Simulation summary

amorphous HfSiO4, reaction Si-O + NH3 → Si-NH2 + H-O of one molecule with one Si-O bond, at one 1.59 Å bond picked for a low product, with the attacked Si bonded to 4 O, and the leaving O to 1 Si and 1 Hf at an angle of 103° to the bond
functional: r2SCAN+rVV10
remark: a learned potential made the glass; other bonds change too
zero-point energy correction to the reaction energy (relative to the free gas and the empty glass): 0.12 eV